DFT results

[r2SCAN meta-GGA] Sr24HfOsW6N32 (space group P1), (100) surface: surface energy per unit area = 0.76 J/m2
[HSE06 hybrid DFT] Ga2Sn2S5 (space group Pna21, orthorhombic): calculated direct gap E_g^dir = 2.40 eV, calculated band gap with SOC = 2.27 eV [experiment: Ga2Sn2S5 (orthorhombic): band gap = 2.02 eV]
[r2SCAN meta-GGA] Nb2B3 (space group Cmcm): cell volume per atom = 10.1 Å^3/atom
[r2SCAN meta-GGA] GaTiO3F (space group P4/m, tetragonal): D_calc = 4.02 g/cm^3, cohesive energy per atom = 5.67 eV atom⁻¹
[r2SCAN meta-GGA] KAgGaAlO4 (space group Pc): cell volume per atom = 13.9 Å^3/atom
[HSE06 hybrid DFT] AgCN (space group R3m, rhombohedral): calculated band gap = 4.16 eV
[r2SCAN meta-GGA] BC2N (space group Cm, monoclinic): net magnetization = 0.00 μB per atom
[r2SCAN meta-GGA] Y2SiO4Te (space group Pbcm, orthorhombic): heat of formation = -3.16 eV atom⁻¹
[DFT (PBEsol)] Cs2KCu44Ag6 (space group P-3m1, trigonal): D_calc = 7.19 g/cm^3, energy relative to competing phases = 41 meV atom⁻¹, DOS(E_F) = 0.34 per eV per atom
[HSE06 hybrid DFT] HgZnBe2Te4 (space group I-4): calculated band gap = 2.15 eV
[r2SCAN meta-GGA] Mg4Co7P6 (space group Im-3m, cubic), (111) surface (remark: on (111), C next to Co, O to Co and Mg): r2SCAN final-state (FS) energy of CO2 split into neighbouring adsorbates = -1.34 eV
[r²SCAN+rVV10] rhombohedral CrCl3 (space group R-3): energy per unit area required to peel a layer from the bulk = 12.9 meV/Å^2, exfoliation energy without dispersion correction = 2.1 meV/Å^2
[r²SCAN+rVV10] Li3IrPd4Cd4In4 (space group Fm-3m, cubic), (110) surface: surface energy per unit area = 1.17 J/m2
[HSE06 hybrid DFT] Ba6Ga10Al2O23(O2) (space group C2): calculated direct gap E_g^dir = 5.04 eV, calculated band gap with SOC = 5.04 eV
[r²SCAN+U] Sc2V3O8 (space group P-1): largest atomic magnetic moment = 1.48 μ_B, net magnetization = 0.00 T, energy of the lowest non-ferromagnetic order relative to the ferromagnetic state = -15 meV per magnetic atom
[the study of adsorption in HSE06 (starting from r²SCAN's structures)] Ti2Mo4ZnGeC4 (space group P-6m2, hexagonal), (0001) surface: energy of hydrogen adsorption with the Heyd–Scuseria–Ernzerhof (HSE06) functional = -0.94 eV
[r²SCAN+U ΔSCF, scaled to measurement] CaY3Si8CN13 (space group P3, trigonal): estimated energy of the first Ce³⁺ 4f–5d absorption band = 2.28 eV
[r²SCAN+rVV10] LaY2O3(OH)Se (space group R-3m): cell volume per atom = 15.6 Å^3/atom
[r2SCAN meta-GGA] BaCeTiN3 (space group P21/c, monoclinic) (remark: the magnetic order is undecided): largest atomic magnetic moment = 0.89 μ_B, net magnetization = 0.11 T, energy of the lowest non-ferromagnetic order relative to the ferromagnetic state = 0.0 meV per magnetic atom
[r2SCAN meta-GGA] HfNbSi2N5 (space group R3m, rhombohedral): bulk elastic modulus = 113 GPa
[r2SCAN meta-GGA] spinel Y2MgSe4: donor level depth E_C − E_D (hydrogenic model) = 43.2 meV, effective Bohr radius of a hydrogenic donor = 13.6 Å, static dielectric constant for point-charge screening = 12.3
[r2SCAN meta-GGA] LiSn4Se8 (space group R-3m, rhombohedral): shear modulus μ = 24 GPa, modulus of elasticity = 58 GPa
[r²SCANh] Sr7Ta2O12 (space group P2/c): D_calc = 5.96 g/cm^3, energy relative to competing phases = 7 meV atom⁻¹
[r2SCAN meta-GGA] Pa2AlC (space group P63/mmc, hexagonal): calculated band gap = 0.00 eV
[HSE06 hybrid DFT] K2HfSi3O9 (space group P63/m): net magnetization = 0.00 μB per atom
[r²SCAN+rVV10] Sr2ZnN2 (space group I4/mmm, tetragonal): area-weighted mean surface energy from the Wulff construction = 0.81 J/m2, dominant facet family's share of the equilibrium crystal shape (ECS) area = 55 %, flatness of the Wulff polyhedron = 1, Wulff shape elongation = 1.31, sphericity of the Wulff shape = 0.84, formation energy at a particle size of 5 nm = -0.634 eV atom⁻¹
[r2SCAN meta-GGA] Mg5Sb4O15 (space group P1), (013) surface: surface energy per unit area = 1.49 J/m2
[r2SCAN meta-GGA] ScMn2 (space group Cmcm): shear modulus μ = 60 GPa, modulus of elasticity = 138 GPa
[r²SCAN+rVV10] In23SnGeBi23 (space group Pm, monoclinic): D_calc = 8.73 g/cm^3, energy relative to competing phases = 30 meV atom⁻¹, cohesive energy per atom = 2.65 eV atom⁻¹, DOS(E_F) = 0.24 per eV per atom
[r²SCAN+rVV10] LiCa2Cl5 (space group P-1, triclinic), (001) surface: surface energy per unit area = 0.12 J/m2
[HSEsol] CsPb26Se26F (space group R3m, rhombohedral): cell volume per atom = 28.4 Å^3/atom
[r2SCAN meta-GGA] ReB6O12 (space group P-1): calculated band gap = 0.39 eV